AlO$_{4}$P (P6$_{4}$22), -1% biaxial strain in the (0001) plane by DFT-LDA => calculated smallest valence-to-conduction band gap at the same k-point 5.492 eV
Li$_{3}$Pd$_{2}$PtSi$_{3}$Y$_{3}$ (Cm), Cm order by hybrid DFT (HSE06) (remark: doubtful: it includes the strain energy of another functional's geometry) => total-energy difference E − E(ordered Imm2) -0.095 meV atom⁻¹